DFT results

r2SCAN+U predicts that orthorhombic ScWO$_4$ (Cmmm) has a formation energy per atom of -2.92 eV per atom.
DFT-PBE gives tetragonal LaCo$_4$Si$_4$ (I4/m) a formation energy per atom of -0.60 eV per atom.
DFT-r2SCAN gives Ti2NbAl (I4/mmm) a formation energy per atom of -0.24 eV per atom.
DFT-r2SCAN predicts that Sr2RhO4 (I4/mmm) has a formation energy per atom of -2.21 eV per atom.
vdW-DF3-opt2 predicts that Hg2HfI6 (R-3) has a formation energy per atom of -0.55 eV per atom.
DFT-r2SCAN gives hexagonal Hf$_3$Os$_3$Si$_2$As (P$\bar{6}$) a formation energy per atom of -0.85 eV per atom.
r2SCAN+D4 predicts that triclinic IBrCl$_2$ (P$\bar{1}$) has a formation energy per atom of -0.16 eV per atom.
When CsF (Fm-3m) is measured, the formation enthalpy is -530.8 kJ/mol (B1, 298 K). r2SCAN0 predicts that rock-salt CsF (Fm-3m) has a formation energy per atom of -2.88 eV per atom.
r2SCAN+U predicts that trigonal RbCr(SO$_4$)$_2$ (P$\bar{3}$) has a formation energy per atom of -1.93 eV per atom.
DFT-r2SCAN predicts that tetragonal BaMg$_4$SiP$_2$ (P4/mmm) has a formation energy per atom of -0.74 eV per atom.
DFT-PBE gives trigonal Cs$_2$LiGaF$_6$ (P$\bar{3}$m1) a formation energy per atom of -2.82 eV per atom.
HSEsol predicts that orthorhombic CsCu$_2$I$_3$ (Cmcm) has a formation energy per atom of -0.81 eV per atom.